crystal  system  functional  remark  result
CH3 loss from Si(CH3)3(OC(CH3)(CHC(CH3)(O)))* to give Si(CH3)2(OC(CH3)(CHC(CH3)(O)))* and CH3* on Ru(0001)  -  RPBE//rev-vdW-DF2  -  TS energy vs. gas-phase reactant 1.40 eV
Mg–Ba pair (neutral atoms, isolated)  lowest electronic state found, head-on collision, vs. center-of-mass energy  scalar-relativistic Hartree-Fock  not checked against measurements  r_min at 1 eV 2.906 Å; r_min at 3 eV 2.389 Å; r_min at 10 eV 1.849 Å; r_min at 30 eV 1.470 Å; r_min at 100 eV 1.075 Å; r_min at 300 eV 0.791 Å
HfF4(100)  reaction Hf* + 4 F* + 2 Zn(C2H5)2(g) → Hf vacancy + HfF2(C2H5)2(g) + 2 ZnF(C2H5)(g) at a top Hf atom (originally bonded to 6 F), 1.52 nm² cell  ωB97M-V//r²SCAN+rVV10  r2SCAN+rVV10 missed its lab check on which materials etch  overall reaction energy per atom removed 5.91 eV
orthorhombic Pca2_1 HfO2 with Gd and Sc on 3.12% and 3.12% of the cation sites and compensating V_O on 1.56% of the O sites  0 GPa, Hf30GdScO63 quasirandom supercell, single configuration, single domain, 1-axis on the long axis, 3-axis on the polarization vector as defined from cubic fluorite  HSE06 hybrid DFT  not checked against measurements  piezoelectric modulus e33 -1.18 C/m²; piezoelectric modulus e31 -1.66 C/m²; piezoelectric modulus e32 -1.26 C/m²; piezoelectric modulus e15 -0.27 C/m²; piezoelectric modulus e24 0.54 C/m²
V–Se pair (neutral atoms, isolated)  pair energy minus the sum of the isolated-atom energies, lowest state found  scalar-relativistic LDA  not checked against measurements  interatomic potential energy U(r) at r = 0.6 Å 721.5 eV; interatomic potential energy U(r) at r = 0.7 Å 436.8 eV; interatomic potential energy U(r) at r = 0.8 Å 273.4 eV; interatomic potential energy U(r) at r = 0.9 Å 171.1 eV; interatomic potential energy U(r) at r = 1 Å 106.9 eV; interatomic potential energy U(r) at r = 1.1 Å 66.90 eV
diamond cubic Si  H_i–C_i center, minimum-energy configuration at every charge state  r2SCAN meta-GGA  -  (+1/0) CTL above the VBM 0.30 eV; dε(+1/0)/dP, referenced to the VBM -11 meV/GPa; rate of change with pressure of EC − ET for the (+1/0) level -7 meV/GPa
MoO(PhEt) adsorbed on Mo(111)  PhEt: ethylbenzene  rev-vdW-DF2  -  net adsorbate charge (Bader partitioning of the electron density) -1.31 e; ΔΦ (after minus before adsorption) at one adsorbate per 1.55 nm² -0.35 eV; highest adsorbate normal-mode frequency (harmonic approximation) 3099 cm-1
one Sn atom on free-standing pristine monolayer GaSe  -  rev-vdW-DF2 on r²SCAN+rVV10 geometries  the same calculation in r2SCAN+rVV10 missed its lab check  binding strength at the deepest site, measured from the isolated atom (positive if bound) 0.88 eV